DFT-HSE06 gives K3SrV3O3H9F23 (P3) an atomic volume of 15.2 Å³ per atom. DFT-HSE06 gives AlBO3 (aluminum orthoborate) (C2/m) a computed minimum direct energy gap of 8.16 eV. DFT-r2SCAN gives DyFeO3 (dysprosium orthoferrite) (Pnma) a compression modulus of 197 GPa. r2SCAN+U+rVV10 gives Tl2Ti2O7 (thallium titanium oxide) (Fd-3m) an atomic volume of 11.8 Å³ per atom. DFT-r2SCAN gives the (1 0 2) face of Pa-Mn-Ga compound PaMn2Ga2 (I4/mmm) a specific surface energy of 1.81 J/m². r2SCAN+rVV10 gives Ti2VSiP5 (P2_1/m) a net magnetization of 0.00 μ_B/atom. DFT-r2SCAN gives Ga2HfO3 (gallium hafnium oxide) (P2_1/c) a mass density of 6.95 g/cc, an E_hull (compound itself excluded from the hull) of 102 meV/atom, a cohesive energy of 5.82 eV/atom and a density of states at the Fermi level of 0.05 per eV per atom. DFT-r2SCAN gives ZrO2 (zirconium dioxide) (I4/m) a formation energy from the elements of -3.59 eV/atom. In experiments on ZrO2 (phase not stated), the formation enthalpy is -1100 kJ/mol (293 K). DFT-r2SCAN predicts that ScSi3N5 (P21/m) has an atomic volume of 10.8 Å³ per atom. r2SCAN+rVV10 predicts that ZrAlSb (zirconium aluminum antimonide) (P4/nmm) has a formation energy from the elements of -0.46 eV/atom. DFT-r2SCAN predicts that Co13Pt3 (Pmm2) has a shear modulus of elasticity of 89 GPa and an elastic modulus of 236 GPa. r2SCAN+rVV10 gives Tl4O(CO3) (Pc) an atomic volume of 19.8 Å³ per atom.